Calculated properties

According to rMS-RPBEl, a monoclinic VPt₄Pd₂(100) slab (C2/m) (8.6 Å thick film) has a work function of 4.68 eV. According to rev-vdW-DF2, monoclinic ordered Ta₀.₅Nb₀.₅Se₀.₂₅S₂.₇₅ (Pm) has a density of states within about 0.4 eV of the Fermi energy of 0.198 states/eV per atom and an E_mix (ref. Ta₄SeS₁₁ and Nb₄SeS₁₁, both Pm) of -0.951 meV per atom. According to DFT (PBEsol), a neutral U vacancy in USb (Fm-3m) (32-atom cell) has a density of states within about 0.4 eV of the Fermi energy of 3.189 states/eV per atom, a degree of spin polarisation around EF of 84.13 % and a highest spin magnetic moment among all atomic sites of 2.241 μB. At the hybrid DFT (HSE06) level, a nanosheet of Nb₃TeCl₇ (remark: doubtful) shows an E_vac − E_VBM of 6.06 eV.